First-principles data

polar orthorhombic (space group No. 29) HfO2 co-substituted with Al (3.12% of cation sites) and Y (3.12% of cation sites) plus compensating O-site vacancies (1.56% of O sites), zero stress, single Hf30AlYO63 SQS, single domain, axis 1 ∥ long axis, axis 3 ∥ P (fluorite reference) by r²SCAN (remark: not checked against measurements) -> elastic stiffness constant C11 334 GPa, elastic stiffness constant C22 397 GPa, elastic stiffness constant C33 397 GPa, elastic stiffness constant C23 129 GPa, elastic stiffness constant C13 96 GPa, elastic stiffness constant C12 131 GPa
polar Pca2₁ phase of ZrO2 with 6.25 cat.% Y and 3.12 cat.% W, zero stress, single Zr29Y2WO64 SQS, single domain, axis 1 ∥ long axis, axis 3 ∥ P (fluorite reference) by GGA-PBEsol (remark: not checked against measurements) -> elastic stiffness constant C11 344 GPa, elastic stiffness constant C22 362 GPa, elastic stiffness constant C33 352 GPa, elastic stiffness constant C23 122 GPa, elastic stiffness constant C13 107 GPa, elastic stiffness constant C12 137 GPa